Calculated properties

With DFT (r2SCAN), we obtain for RuAl (Pm-3m) (in tension along [221], other stresses relaxed) (remark: run without spin, though a magnetic state lies lower at the highest stress; past the first instability in r2SCAN) a minimum Ru–Al distance at maximum stress among atoms that are neighbors in the unstrained crystal of 2.52 angstrom, a maximum Ru–Al bond length at peak stress (bonds as defined in the unstrained crystal) of 3.03 angstrom, a shortest Ru–Ru bond length at peak stress among bonds present in the unstrained crystal of 2.97 angstrom, a length of the longest original Ru–Ru bond at the stress maximum of 3.15 angstrom, a shortest Al–Al bond length at peak stress among bonds present in the unstrained crystal of 2.97 angstrom and a length of the longest original Al–Al bond at the stress maximum of 3.15 angstrom.